Crystal  Symmetry  System  Theory  Remark  Result
oxygen vacancy near the interface of silicon (001) with HfSiO4  -  in amorphous HfSiO4, 0.8 Å from interface 1 with the upper Si(001) face, site coordinated by 2 Si  r2SCAN  one site in one model; one charge is only metastable; a nearby site is lower; a lower state of another sort isn't counted; the same calculation in HSE06 missed its lab check  Et − Ev (+1/0), Si -0.92 eV
the aqueous conversion of [Mn(HNO3)(OH)(H2O)4]²⁺ (octahedral, quintet, ligand bound by 1 O, protonated at O) to [Mn(NO3)(H2O)5]²⁺ (octahedral, quintet, ligand bound by 1 O)  -  balanced by liquid water; ligand, in any protonation state: nitrate  LC-ωPBE-D3(BJ)/SMD//B3LYP-D4 with no outer waters  not checked against measurements  standard Gibbs energy change at 25 °C -6.7 kJ mol⁻¹
SiI3 adsorbate on delta-Ni2Si(100) indexed with b < a < c, Ni termination, precovered with Si at 13.4 nm⁻²  -  surface cell area 1.05 nm²  optB88-vdW//rev-vdW-DF2  the same calculation in rev-vdW-DF2 missed its lab check on clean surfaces; the surface itself rearranges; an adsorbed state may be short-lived  change in adsorption energy relative to the clean surface (positive = weaker binding) 1.12 eV
the reaction TiBr4* → TiBr3* + Br* on Si-terminated C49-TiSi2(021) (axes a < c < b)  -  -  harmonic transition-state theory on optB88-vdW//rev-vdW-DF2  the same calculation in rev-vdW-DF2 missed its lab check on barriers; an adsorbed state has a lower form, perhaps behind a barrier; DFT didn't follow the whole path  lg(k_fwd/s⁻¹) at 200 °C 11.6; lg(k_fwd/s⁻¹) at 300 °C 11.8; lg(k_fwd/s⁻¹) at 400 °C 11.8
•Si≡Si3 defect near the HfO2/Si(001) interface  -  0.6 Å into the Si from interface 1, the upper (001) face of Si against HfO2, total charge 0, reaction: Si-H → bare Si + H on a nearby anion  RPBE  one path at one site in one model; the end is hardly a minimum; the same calculation in HSE06 missed its lab check  reverse reaction barrier 0.02 eV; total-energy change from initial to final state 0.79 eV
dissociation of adsorbed Ni(CO)2 into adsorbed Ni(CO) and CO on Si-terminated NiSi2(111) with 15.6 preadsorbed Ni atoms per nm²  -  surface cell area 1.15 nm²  RPBE//rev-vdW-DF2  this method puts whole depositions too far uphill  ΔE_rxn (species adsorbed separately) 0.03 eV
amorphous InGaZnO4 of low density (5.53 g/cm³)  -  metal with a share of the trapped electrons at an O vacancy holding one H (charge -1; with two electrons trapped on metals)  LAK ΔSCF on r²SCAN geometries  not checked against measurements; a learned potential made the glass; without the cell's charged background, about 0.2 eV higher per unit of positive charge; some sites may ionize in a larger cell; some sites aren't minima in HSE06; some sites include a lasting rearrangement of the glass; most sites are probably less stable than at charge +1  Zn 2p BE shift vs. the defect-free film's Zn mean (average of 12 Zn sites) -0.01 eV; lowest Zn 2p binding energy shift among 12 Zn sites with respect to the Zn average in the defect-free film -0.72 eV; Zn 2p chemical shift with respect to the average Zn 2p binding energy in the defect-free film, highest of 12 sites where that atom is zinc 0.60 eV
gas-phase reaction B(CH3)(OCH3)2 + CH3OH → B(OCH3)3 + CH4  -  -  PBE0-D3(BJ)//ωB97X-D3(BJ)  -  heat of reaction ΔH at 298 K -119.0 kJ mol⁻¹
bulk ZnO (P63mc) in which bismuth occupies 2.78% of the zinc positions (impurity density 1.2×10²¹ cm⁻³)  -  regularly spaced neutral dopants, constrained to the pristine r2SCAN cell, no SO coupling  r2SCAN  the same calculation in HSE06 missed its lab check  EF − EV 2.499 eV; optical band gap widening 1.404 eV; optical effective mass of the conduction electrons 0.516 m_e; plasma energy Ep without background dielectric screening 1.77 eV
silicon nitride wet-etch step in which aqueous HF with H3PO4 breaks the Si-N bond of the model cluster Si(NHSiH3)2(NH2)-NHSiH3  -  microsolvated by 3 additional H2O, c(preassociated etchant) = 1 mol/L, associative path  ωB97M-V/SMD//B3LYP-D4  this method missed its lab check  Gibbs energy ΔG of the post-reactive complex relative to the reactants at infinite separation (25 °C) -87.5 kJ mol⁻¹
the reaction cyclo[CCCHCHCH]* → CHCHCHCC* on Al-terminated Ni2Al3(10-11)  -  -  RPBE//rev-vdW-DF2  -  energy barrier for the surface reaction from the adsorbed initial state 2.10 eV
near-interface N_O in an a-Al2O3/a-InGaZnO4 stack  -  at a depth of 6.5 Å in amorphous InGaZnO4 from interface 1  HSE06  one site in one model; a metastable level; includes a wider rearrangement of the stack; its depth differs with its charge; this method missed its lab check  Fermi level above the amorphous InGaZnO4 VBM at which charge states +4 and +3 have equal formation energy 1.41 eV
Cl elimination from adsorbed SiHCl3 to adsorbed SiHCl2 on Si-terminated CoSi2(111) carrying 3.4 EtCp/nm²  -  surface cell area 1.49 nm²  harmonic transition-state theory on optB88-vdW//rev-vdW-DF2  the same calculation in rev-vdW-DF2 missed its lab check on clean surfaces' barriers; the layer rearranges into a lower form than its reference; the layer has a lower arrangement that the search missed; the barrier may be too high, as the path starts above the reactants' lowest state; the barrier may be too low, as DFT didn't follow the whole path  log10 of the site-normalized backward rate constant in s⁻¹ at unit coverages, 300 °C -1.2
(101)-oriented alpha-cristobalite SiO2 with 4.9 Q3 Si-OH surface sites per nm²  -  band of the O-H stretch of hydrogen-bonded OH bonded to Si (the higher in wavenumber of 2 such; one mode per cell) at the reacting site after the step Hf-O-H* + InMe3 → Hf-O-InMe2* + CH4 (earlier: HfCl4 binds at O-H and loses Cl as HCl, then H2O replaces the grafted group's Cl with OH, releasing HCl (three times)), cell area 1.6 nm²  r²SCAN+rVV10  the product may have lower forms  average length of the bonds undergoing the stretching vibration 0.981 angstrom; longitudinal interatomic force constant (Cartesian IFC) of the bond 40.9 eV/Å²; H-bond length d(H···O) 1.86 angstrom
H3PO4-assisted hydrolysis of the Si–N bond in the silicon nitride cluster model SiF3-NHSi(OH)3 in aqueous solution  -  plus 3 explicit H2O, etchant conc. 1 M, proceeding associatively  PBE0-D3(BJ)/SMD//B3LYP-D4  this method missed its lab check; in ωB97M-V/SMD it lies below a neighboring minimum, so is no barrier from that side  TS4 Gibbs energy ΔG referenced to the separate reactants at 25 °C (transfer of hydrogen) -26.3 kJ mol⁻¹; Gibbs free energy of the fifth transition state (2 H transfers) relative to the separated reactants at 25 °C 18.5 kJ mol⁻¹
additional germanium atom in the amorphous Ta50Si20N30 matrix  -  initial guess: largest voids, structure relaxed, mean across sites  PBEsol on r²SCAN geometries  not checked against measurements; a learned potential made the glass; the glass settled further at some sites  solution energy with respect to elemental bulk Ge 0.64 eV
amorphous In-Zn oxide (In:Zn = 1:5)  -  O atom (bonded to 1 In and 4 Zn; 4.00 Å from the defect) at interstitial H (charge -1; as H on metal; nearest metals In at 1.8 Å, Zn at 1.8 Å, Zn at 2.8 Å, Zn at 2.9 Å and Zn at 3.0 Å)  r2SCAN  such values missed their lab check; a learned potential made the glass; usually not the lowest form at this charge; the sign means little, as η is near 1  electric quadrupole coupling constant C_Q of the O-17 nucleus -1.44 MHz; asymmetry ηQ of the quadrupole coupling tensor 0.95
fluorinated monoclinic HfO2(-111), with 18.3 F per nm²  -  reaction Hf* + 4 F* + 2 SiBr4(g) → Hf vacancy + HfF2Br2(g) + 2 SiFBr3(g) at a top Hf atom (originally bonded to 6 F; already out on the surface, 6.3 Å from its lattice site), in a rebuilt form of the surface, 1.31 nm² cell  RPBE//r²SCAN+rVV10  r2SCAN+rVV10 missed its lab check on which materials etch; the surface has many rebuilt forms, and lower ones may exist; the surface is metastable, as it has a lower form  energy of the overall reaction per atom removed 0.43 eV
gaseous CoCp(PH3)  -  name: (cyclopentadienyl)(phosphine)cobalt  G0W0@ωB97X-D3(BJ)//ωB97X-D3(BJ)  not checked against measurements  binding energy of occupied level 19 counted down from the HOMO, degenerate levels counted once 14.2 eV; binding energy of occupied level 20 counted down from the HOMO, degenerate levels counted once 14.2 eV; binding energy of occupied level 21 counted down from the HOMO, degenerate levels counted once 17.0 eV; binding energy of occupied level 22 counted down from the HOMO, degenerate levels counted once 17.4 eV; binding energy of occupied level 23 counted down from the HOMO, degenerate levels counted once 21.5 eV; binding energy of occupied level 24 counted down from the HOMO, degenerate levels counted once 21.9 eV
first intermediate in the aqueous cleavage of the Si-H bond of SiF3-H by F⁻ with NH4⁺  -  3 further explicit waters, etchant at 1 mol/L, its parts already together, associative path; at this point: adduct  ωB97M-V/SMD//B3LYP-D4  -  bond order (Wiberg) of the Si–H linkage to the departing fragment 0.84; IAO-derived charge of the silicon center 1.80 e; leaving H atom charge (IAO) -0.23 e
Se at the coincidence interface of Cu(111) with Ru(0001)  -  substituting on the most open Cu site, one solute atom per 0.72 nm², matched at 13:12 surface cells, rotated by 16.1°, Ru strained by -2.7% and -2.7%  r2SCAN  not checked against measurements; an idealized interface, with no sites tried inside the Ru  segregation energy ΔE_seg from a bulk Cu substitutional site (negative if bound) -0.43 eV
non-crystalline In–Ga–Zn oxide with [In]:[Ga]:[Zn] = 2:3:1  -  O atom (neighbours Ga at 1.82 Å (which has 5 O), Ga at 1.86 Å (5 O), In at 2.07 Å (5 O); 3.01 Å from the defect) at an O vacancy (charge 0; the missing O was bonded to 1 In and 2 Ga; nearest metals Ga at 1.6 Å, Ga at 1.6 Å, In at 2.3 Å, Ga at 3.5 Å and Ga at 3.8 Å)  LAK on r²SCAN geometries  such values missed their lab check; a learned potential made the glass; the sign means little, as η is near 1  electric quadrupole coupling constant C_Q of the O-17 nucleus 4.23 MHz; asymmetry ηQ of the quadrupole coupling tensor 0.94
single Zn adatom at a close-packed step of Au(100)  -  -  r²SCAN+rVV10  -  closest Au contact distance at the base of the step 2.56 angstrom; Bader partial charge at the base of the step 0.56 e; size of the Hirshfeld local spin moment at the step foot 0.00 μ_B
HfSiO4  I41/amd  Al on Si's site next to F on O's site, charge 0, atom: Hf with 7 O at 2.05 to 2.28 Å and 1 F at 2.18 Å, 2.2 Å from the defect  PBEsol ΔSCF on r²SCAN geometries  such values missed their lab check, which had only other elements; the frozen core may make Hf's shifts 10 to 20% too large  ΔBE(Hf 4f) vs. defect-free bulk 0.27 eV
non-crystalline In–Ga–Zn oxide with [In]:[Ga]:[Zn] = 1:2:1  -  Ga atom (bonded to 4 O; 2.52 Å from the defect) at interstitial H (charge +1; as a hydroxyl; nearest metals Ga at 2.5 Å, Ga at 2.5 Å, Zn at 2.9 Å, In at 3.0 Å and In at 4.0 Å)  r2SCAN  such values missed their lab check; a learned potential made the glass; includes a lasting rearrangement of the glass  C_Q (e²qQ/h) of ⁷¹Ga 21.0 MHz; asymmetry ηQ of the quadrupole coupling tensor 0.47
polar orthorhombic (Pca21) ZrO2 with La on 12.5% of the cation sites and Mo on 6.25% of the cation sites  -  stress-free, one quasi-random Zr26La4Mo2O64 cell, single domain, axis 1 the long one and 3 along the polarization as counted from fluorite  PBEsol  not checked against measurements; uncertain, as one strain is very soft  piezoelectric strain constant d33 -4.3 pm/V; piezoelectric strain constant d31 -5.7 pm/V; piezoelectric strain constant d32 -0.6 pm/V; piezoelectric strain constant d15 -2.6 pm/V; piezoelectric strain constant d24 12.8 pm/V
polar orthorhombic (Pca21) ZrO2 with Sn on 6.25% of the cation sites  -  (111)-oriented film at 0% epitaxial strain, biaxial, one Zr30Sn2O64 special quasirandom structure, uniform switching through the t-phase  LDA  not checked against measurements  ferroelectric switching energy barrier 36.5 meV per formula unit; energy of the switched state relative to the initial state, with the dopant sites unchanged 0.8 meV per formula unit; spontaneous polarization Ps (half the switched charge along c) 55.0 μC/cm²
Rh(1,5-cyclooctadiene)* → Rh(cyclo[CH2CH2CHCHCH2CHCHCH])* + H* on the Rh(100) surface  -  cod: 1,5-cyclooctadiene  harmonic transition-state theory on RPBE//rev-vdW-DF2  -  lg(k_fwd/s⁻¹) at 200 °C 0.6; lg(k_fwd/s⁻¹) at 300 °C 2.6; lg(k_fwd/s⁻¹) at 400 °C 4.1; log10 of the site-normalized backward rate constant in s⁻¹ at unit coverages, 300 °C 7.0
interstitial Fe in organosilicate glass (SiCOH) with a methyl-to-Si ratio of 1  -  net charge +1, mean of the cells  r2SCAN  not checked against measurements; the glass is a bond-switching model  barrier to diffuse 10 Å from its lowest-energy site 0.97 eV
otherwise hydrogen-covered germanium (001)-(2×1) surface  -  reaction SnCl3* + H* → SnCl2* + HCl(g) (elimination from an adsorbed fragment; the group's Cl leaves with the other site's H) at the two atoms of one dimer (Ge-SnCl3 and Ge-H), 2.56 nm² surface cell  r²SCAN+rVV10  not checked against measurements; no saddle was found; the path's product lies well above the lowest; the surface rearranged as it relaxed  E_act 2.28 eV
insertion SiCl4(g) + SiHCl(g) → SiHCl2SiCl3(g)  -  -  ωB97M-V//ωB97X-D3(BJ)  -  heat of reaction ΔH at 298 K -178.9 kJ mol⁻¹; ΔG of reaction at 100 °C and 1 bar -121.9 kJ mol⁻¹; ΔG of reaction at 200 °C and 1 bar -105.5 kJ mol⁻¹; ΔG of reaction at 300 °C and 1 bar -89.2 kJ mol⁻¹; ΔG of reaction at 400 °C and 1 bar -72.8 kJ mol⁻¹
antipolar orthorhombic (Pbca) ZrO2 with Gd on 12.5% of the cation sites and F on 6.25% of the anion sites  -  stress-free, one quasi-random Zr28Gd4O60F4 cell  r2SCAN  not checked against measurements  shortest pseudocubic lattice parameter 5.108 angstrom; second-longest pseudocubic lattice parameter 5.164 angstrom; long-axis lattice parameter of the pseudocubic cell 5.305 angstrom